| Crystal | Space group | Case | Method | Remark | Result |
|---|---|---|---|---|---|
| 4H-SiC | - | C-site Ag, 2b site, 4 Si neighbours, mean distance 1.88 Å, μi = μi(elemental phase) | DFT-HSE06 | a lower state may be missing; not checked against measurements | defect formation energy ΔHD,q (q = +1, EF = EV) 6.62 eV; defect formation energy ΔHD,q (q = 0, EF = EV) 8.93 eV |
| gas-phase dissociative ionization e⁻ + YCl2(OMe) → YCl(OMe) + Cl⁺ + 2 e⁻ | - | - | r2SCAN-D4//ωB97X-D3(BJ) | not checked against measurements | thermochemical threshold at 0 K 18.32 eV |
| H-covered Si(001)-2×1 with rebonded SB steps | - | reaction GeH2(g) + H* → GeH3* (insertion in a surface bond) at a surface Si atom that is rebonded to a step, 4.73 nm² cell | transition-state theory on HSE06-D3(BJ)//r2SCAN+rVV10 | not checked against measurements | lg(k/s⁻¹), adsorbed state → TS, at 400 °C 10.6; lg(k/s⁻¹), adsorbed state → TS, at 600 °C 11.1; lg(k/s⁻¹), adsorbed state → TS, at 800 °C 11.4; lg(k/s⁻¹), adsorbed state → TS, at 1000 °C 11.6 |
| Al7 Ga1 N8 | #8 | Si interstitial defect, chemically ordered alloy | DD-RSH-CAM | - | r_min(Si–N), charge state q = +4 1.72 Å; r_min(Si–N), charge state q = +2 1.77 Å; r_min(Si–N), charge state q = 0 1.78 Å; r_min(Si–N), charge state q = -1 1.69 Å; r_min(Si–N), charge state q = -2 1.78 Å |